When Ag1 Cu4 Pd4 (P-1, #2) is calculated with r2SCAN meta-GGA, the plasma frequency is 5.47 eV, the root-mean-square Fermi velocity is 7.21 ×10⁵ m/s, the ρλ is 12.5 ×10⁻¹⁶ Ω m², the ωp,min is 4.98 eV, the ωp,max is 5.96 eV and the electrical resistivity times electron mean free path (ρ·λ) for transport along the best axis is 11.0 ×10⁻¹⁶ Ω m².

When Cu6 Mo1 O8 (Pm-3, #200) is calculated with r2SCAN+U, the enthalpy of formation is -1.01 eV/atom.

We ran r2SCAN+U on Ba4 O12 Pu3 Y1 (P-1, #2) and found that its Pu 5f orbital occupancy per atom is 4.8, its occupied Pu 5f band center relative to the valence band maximum is -1.58 eV, its O 2p orbital occupancy per atom is 4.9 and its occupied O 2p band center relative to the valence band maximum is -2.79 eV.

We ran r2SCAN meta-GGA on F1 Ir1 O2 (Cc, #9) and found that its electronic density of states at the Fermi level N(EF) is 0.14 per eV per atom.

We ran r2SCAN+rVV10 on As1 La6 Se3 Sn2 (C2/m, #12) and found that its density of states at the Fermi level with spin-orbit coupling is 0.27 per eV per atom.

We ran r2SCAN meta-GGA on Ga1 Mg5 Y6 (Cmmm, #65) and found that its elastic tensor component C11 is 97.6 GPa, its elastic tensor component C12 is 5.8 GPa, its elastic tensor component C13 is 39.8 GPa, its elastic tensor component C22 is 97.5 GPa, its elastic tensor component C23 is 37.9 GPa and its elastic tensor component C33 is 64.6 GPa.

When La3Pt4In7 (C2/m) is calculated with r2SCAN meta-GGA, the minimum platinum–indium bond distance d_min is 2.71 angstrom and the minimum lanthanum–platinum bond distance d_min is 3.17 angstrom.

We ran r2SCAN+U on Cr2 O6 V1 (P4_2/mnm, #136) and found that its G-modulus is 115 GPa, its elastic modulus is 296 GPa, its Poisson ratio is 0.29, its mass per unit volume is 4.81 g/cm³, its bulk modulus B is 233 GPa and its elastic anisotropy index Aᵁ is 2.0.

When N6 Np1 Pa5 (C2/m, #12) is calculated with r2SCAN meta-GGA, the enthalpy of formation is -1.76 eV/atom.

When nickel(II) sulfate (P2_1/m, #11) is calculated with r2SCAN+U+rVV10, the CBM effective mass is 13.00 m0.

We ran r2SCAN+U+rVV10 on Br2 Cl5 Mn2 Tl3 (I4/mmm, #139) and found that its CBM effective mass is 0.58 m0.

We ran r2SCAN meta-GGA on Ca1 Cu2 Zn2 (I4/mmm, #139) and found that its electronic density of states at the Fermi level N(EF) is 0.40 per eV per atom.

We ran r2SCAN meta-GGA on Ag3 Ba2 Ga4 In1 (P-4m2, #115) and found that its reflectivity (450 nm) is 48 %, its reflectivity (550 nm) is 58 %, its reflectivity (633 nm) is 63 % and its reflectivity (650 nm) is 63 %.

When Ni2 O4 Zn1 (Cm, #8) is calculated with r2SCAN+U, the CBM effective mass is 0.98 m0.

We ran r2SCAN meta-GGA on Au3 Sb2 Sn1 (I4/mmm, #139) and found that its Au 5d contribution to N(EF) in states per eV per Au atom is 0.090, its Sn 5s contribution to N(EF) in states per eV per Sn atom is 0.073, its Sn 5p contribution to N(EF) in states per eV per Sn atom is 0.39, its Sb 5s contribution to N(EF) in states per eV per Sb atom is 0.031 and its Sb 5p contribution to N(EF) in states per eV per Sb atom is 0.51.

We ran r2SCAN meta-GGA on P2 S3 Si1 Y6 (C2/m, #12) and found that its volume-normalised absorption cross-section of a small spherical particle in water over 400–700 nm is 15 μm²/μm³ and its volume-normalised absorption cross-section of a small spherical particle in water over 700–1350 nm is 17 μm²/μm³.